Computed values

Task: estimate the DFT (PBEsol) result for CuNiY (space group Pmma).
Answer: atomic volume 17.2 Å3/atom

Q: What does r2SCAN meta-GGA give for Be2SeS (space group P-4m2)?
A: The atomic volume is 15.8 Å3/atom.

Task: estimate the DFT (PBEsol) result for Ga3Al3As2Sb4 (space group P3m1) (-1.6% biaxial strain in the (10-10) plane).
Answer: atomic volume 26.4 Å3/atom

Q: What does SevenNet-0 (machine-learned potential) give for AlNiCoSi2 (space group P2_1/m)?
A: The atomic volume is 12.7 Å3/atom.